First-principles data

At the ωB97X-D3(BJ) level, gaseous Ta(CF3)Cl4 (name: tetrachloro(trifluoromethyl)tantalum) shows a net Hirshfeld charge on the Ta atom of 0.59 e, a net Hirshfeld charge on the CF3 ligand of -0.18 e, a minimum Hirshfeld charge on a single Cl atom of -0.12 e and a highest q_Hirshfeld among the Cl atoms of -0.08 e.

At the ωB97X-D3(BJ) level, gaseous Ta(NH2)3⁻ (doublet, anion of: triamidotantalum) (remark: more diffuse functions might bind the anion more; the ion is at best metastable) shows a net Hirshfeld charge on the Ta atom of -0.05 e, a lowest net charge (Hirshfeld) on an individual amido ligand of -0.34 e, a most positive Hirshfeld partial charge on a single amido (NH₂) ligand of -0.27 e, an integrated spin density on the Ta atom (Hirshfeld partitioning) of 0.99, a minimum Hirshfeld fragment spin population ρs among the NH₂ ligands of -0.02 and a highest Hirshfeld fragment spin population among the amido ligands of 0.02.

According to ωB97X-D3(BJ), gaseous Ta(OEt)5⁻ (doublet, anion of: pentaethoxotantalum) (remark: the ion is at best metastable) has a net Hirshfeld charge on the Ta atom of 0.69 e, a least positive Hirshfeld charge on one ethoxo ligand of -0.38 e, a most positive Hirshfeld charge on one ethoxo ligand of -0.29 e, an integrated spin density on the Ta atom (Hirshfeld partitioning) of 0.78, a lowest Hirshfeld spin population on one ethoxo ligand of 0.01 and a highest Hirshfeld spin population on one ethoxo ligand of 0.06.